Simulation summary

HSE06+D3(BJ) gives C10H12As2 (P-1) a calculated direct band gap of 3.638 eV.
DFT-r2SCAN predicts that Rh3Nb (P63/mmc) has a unit-cell edge length a of 5.501 angstrom, a cell length c of 4.412 angstrom, a crystallographic density Dx of 11.54 g/cm^3 and a mean NN distance of 2.711 angstrom.